{"formula": "amorphous-phase InGaZnO4", "case": "O atom (bonded to 1 Ga and 3 Zn; 3.80 Å from the defect) at interstitial H (charge -1; as a hydroxyl; nearest metals Zn at 2.2 Å, Zn at 2.4 Å, In at 2.8 Å, Ga at 2.9 Å and Zn at 3.1 Å)", "xc": "r2SCAN meta-GGA", "remark": "such values missed their lab check; a learned potential made the glass; metals trap two of the electrons, and in HSE06 such forms are almost never as stable as charge +1; includes a lasting rearrangement of the glass", "¹⁷O quadrupole coupling C_Q (eQV_zz/h) [MHz]": -2.85, "electric-field-gradient (EFG) asymmetry η": 0.35}